Computed values

GaAs (F-43m) with Hf on 6.25% of the Ga sites (1.4×10²¹ cm⁻³) (periodic array of neutral dopants, at the undoped r2SCAN lattice, no spin-orbit coupling) was studied in r²SCAN (remark: not checked against measurements), where its hafnium character of the conduction band edge equals 0.6 % and its exchange splitting of the conduction band minimum (minority minus majority spin) equals 0.021 eV.